When an added Co atom in a-InGaZnO4 (Fermi level in the centre of the gap) is calculated with r²SCAN+rVV10 on r²SCAN geometries (remark: not checked against measurements; a learned potential made the glass), the energetically favored charge state is 2 e. We ran PBEsol on r²SCAN geometries on an added Na atom in a-Al3O3N (Fermi level in the centre of the gap) (remark: not checked against measurements; a learned potential made the glass) and found that its energetically favored charge state is 1 e. We ran HSE06 on r²SCAN geometries on interstitial C at the perfect screw dislocation in Si (space group Fd-3m) (Burgers vector 1/2⟨110⟩, line along ⟨110⟩, core structure: glide set, reconstructed with a double period, one defect per 15.4 Å of line) (remark: not checked against measurements) and found that its most stable charge state at the dislocation core with the Fermi level at mid-gap is 0.00 e, its equilibrium charge state q in the bulk for EF = E_VBM + Eg/2 is 0.00 e, its (+1/0) transition level above the bulk valence band maximum for the defect in bulk material is 0.32 eV and its (0/-1) transition level above the bulk valence band maximum for the defect in bulk material is 1.02 eV. We ran PBEsol on r²SCAN geometries on an added Ru atom in a-Hf2Si2O5N2 (Fermi level in the centre of the gap) (remark: not checked against measurements; a learned potential made the glass) and found that its energetically favored charge state is 0.00 e.